We ran DFT (PBEsol) on LaNiRhSbSn (P4/nmm) and found that its bulk modulus B is 119 GPa. We ran r²SCAN+rVV10 on the AsCaCu(112̄0) surface (P6̄m2) (10.2 Å slab) (remark: doubtful) and found that its work function Φ is 3.76 eV. We ran r²SCAN-L on the FeRhTa₄(101) surface (P4/mcc) (7.8 Å slab) and found that its work function Φ is 4.28 eV. We ran DFT (r2SCAN) on a (001) surface slab of MgSrZn (slab thickness of about 8 Å, indexed in the ordered cell, Sr atoms nearest the surface replaced with Ca) (remark: doubtful) and found that its work function Φ is 2.47 eV. We ran hybrid DFT (HSE06) on the W(Sc) defect in IrRuScZr (F4̄3m) (substituted fraction x = 1/8) and found that its average DOS within approximately ±0.4 eV of the Fermi level is 0.292 states/eV per atom. When the CrFrK₂O₄(100) surface (I4̄2m) (15.9 Å slab) is calculated with DFT (PBEsol), the calculated E_gap is 0.00 eV. We ran PET-MAD-S 1.6 (machine-learned potential) on Mo4Al3SiGe4 (Imm2) and found that its bulk modulus B is 164 GPa. When CrTiV₂ (P4/mmm) is calculated with SOGGA11, the average DOS within approximately ±0.4 eV of the Fermi level is 1.439 states/eV per atom.